Calculations on substitutional tungsten on an titanium site in a-TiN (averaged over sites) with RPBE on r²SCAN geometries (remark: not checked against measurements; a learned potential made the glass; sites were chosen for an easy hop of the host's atom) yield a binding energy to a neighbouring Ti vacancy (positive if they attract) of 0.00 eV.